First-principles data

[DFT-PBEsol] LiRuPb₂O₆ in #146: density of states within about 0.2 eV of the Fermi level = 0.397 states/eV per atom, spin polarisation near the Fermi level = 16.78 %
[vdW-DF-C09] SrIr₂Si₂ in #139: density of states within about 0.2 eV of the Fermi level = 0.277 states/eV per atom
[HISS] MnRuGe in #194: calculated band gap = 0.00 eV
[DFT (r2SCAN)] Sr₂CuAuIn₄ in #38: calculated band gap = 0.00 eV
[DFT (LDA)] C₁₀H₁₂O₈ in #2, at 4 GPa (remark: doubtful): mean electron mass = 3.84 electron masses
[DFT (LDA)] Li2SiSeO6 in R3: mean electron mass = 0.93 electron masses
[DFT (r2SCAN)] Gd2PdAl4Si2 in I4/mmm: density of states within about 0.2 eV of the Fermi level = 0.341 states/eV per atom, spin polarisation near the Fermi level = -8.85 %, largest spin moment on one atom = 6.845 μB
[PET-OMat-S (machine-learned potential)] CaOsCoC2 in I-4m2: energy of formation = 0.08 eV per atom